Calculated properties

* Ti$_{2}$Rh [No. 139], (110) surface plane, slab thickness = 4.3 Å: r²SCAN+D3(BJ)-ATM electronic DOS in a window of about ±0.2 eV centered on the Fermi energy 1.352 states/eV per atom
* Mo$_{3}$VTe$_{8}$ [No. 187]: r²SCAN+rVV10 lattice parameter a 3.557 angstrom, unit-cell parameter c 28.25 angstrom
* Sr$_{5}$Ta$_{4}$O$_{15}$ [No. 164]: GGA-PBEsol effective mass of electrons 0.73 mₑ
* Y$_{2}$Zn$_{2}$Al, (100)-oriented slab, around 10 Å in thickness, indices relative to the ordered structure's axes, outermost Y exchanged for Sc: HSE calculated E$_{g}$ 0.0 eV
* Ta2Mo2C3 [C2/m], (010) surface, 7.7 Å film: r²SCAN work function 3.9 eV
* Ba$_{3}$Sr$_{3}$SnGeO$_{2}$ [No. 166]: MACE-MPA-0 (machine-learned potential) single-crystal elastic constant C44 29.33 GPa, ω$_{max}$(Γ) of the simulation cell 290.3 cm-1, VRH Poisson's ratio 0.226, longitudinal sound speed in the polycrystalline material 4.106 km/s, S-wave velocity of the polycrystalline material 2.442 km/s, Debye temperature derived from elastic moduli 260.4 K
* L12 TiRh$_{3}$, Ca atom occupying a Rh lattice site (CaRh), site fraction 1/24: HSE ΔE$_{sub}$ 2.7 eV
* Y4RuIr2 [R-3m], (0001) surface, 15.5 Å film: HSE (remark: doubtful: it includes the strain energy of another functional's geometry) surface formation energy 0.9 J m⁻²
* Rb$_{2}$Mo$_{3}$As$_{3}$ [No. 187]: r²SCAN+D3(BJ)-ATM electronic DOS in a window of about ±0.4 eV centered on the Fermi energy 0.500 states/eV per atom
* Hf$_{4}$GaSnN$_{2}$ [No. 187], neutral O interstitial defect (O$_{i}$), 32 atoms/cell: r²SCAN maximum atomic displacement in the host lattice 0.220 angstrom
* NbV$_{2}$Cr$_{21}$ [No. 12]: HSE calculated E$_{g}$ 0.0 eV
* Pd$_{4}$Ni$_{4}$Pt [No. 139]: PET-OMat-S (machine-learned potential) single-crystal elastic constant C44 96.11 GPa, ω$_{max}$(Γ) of the simulation cell 217.3 cm-1, mixing energy relative to Pd$_{4}$Ni$_{5}$ and Pd$_{4}$Pt$_{5}$ in the I4/mmm structure -8.503 meV atom⁻¹, VRH Poisson's ratio 0.345, longitudinal sound speed in the polycrystalline material 4.767 km/s, S-wave velocity of the polycrystalline material 2.320 km/s
* Cu9Zn2Ge [P4/mmm], neutral B interstitial, 48-atom cell: HSE electronic DOS in a window of about ±0.4 eV centered on the Fermi energy 0.196 states/eV per atom
* Ti$_{2}$Co$_{3}$Ga [No. 164], (10$\bar{1}$0) surface plane, slab thickness = 10.6 Å: r²SCAN+rVV10 (remark: doubtful) net magnetic moment μ 0.4 μ_B/atom
* MnFeNiGa [F-43m], (110) surface, 6.0 Å film: GGA-PBEsol (remark: doubtful) work function 4.8 eV
* modified-fluorite ruthenium dioxide, Ag atom occupying a Ru lattice site (AgRu), site fraction 1/8: SOGGA ΔE$_{sub}$ 2.9 eV
* Sn$_{2}$SiGeO$_{8}$ [No. 5]: HSEsol calculated E$_{g}$ 4.4 eV
* Ti3AuAl2 [Cmmm]: r²SCAN enthalpy of formation -0.5 eV per atom
* MnPdTe2 [R3m], sheet, 3 layers: rVV10 cleavage energy E$_{cl}$ 0.5 J m⁻²
* MgSc$_{2}$Pd$_{3}$ [No. 123], (101) surface plane, slab thickness = 9.3 Å: optB88-vdW electronic DOS in a window of about ±0.2 eV centered on the Fermi energy 0.582 states/eV per atom
* Pb$_{5}$Sn$_{2}$Se$_{6}$Te [No. 1], neutral Se vacancy defect (VSe) (site 6 of 6), 28-atom simulation cell, with respect to the elemental phases: r²SCAN (remark: doubtful: it includes the strain energy of another functional's geometry) formation energy E$_{f}$ 2.4 eV
* Hf10Ga6N [P-31m], (10-11) surface, 8.7 Å film: BEEF-vdW (remark: doubtful: it includes the strain energy of another functional's geometry) surface formation energy 2.0 J m⁻²
* Ta5Rh [P4/mmm], (110) surface, 6.9 Å film: r²SCAN surface formation energy 2.7 J m⁻²
* disilicon carbide (Si$_{2}$C) [No. 119], neutral Si vacancy defect (VSi) (next to 2 C), 54 atoms/cell: LDA electronic DOS in a window of about ±0.4 eV centered on the Fermi energy 0.124 states/eV per atom